Calculated properties

Formula; Space group; System; Theory; Distance from the Ru atom to its nearest neighbour, As (charge +1) [Å]; Displacement of the Ru atom from the lattice site (charge +1) [Å]; Distance from the Ru atom to its nearest neighbour, As (charge 0) [Å]; Displacement of the Ru atom from the lattice site (charge 0) [Å]; Distance from the Ru atom to its nearest neighbour, As (charge -1) [Å]; Displacement of the Ru atom from the lattice site (charge -1) [Å]
Ga7AlAs8; F-43m, cubic; ruthenium-on-aluminum substitution (RuAl), ordered alloy; HSE; 2.37; 0.04; 2.37; 0.04; 2.35; 0.21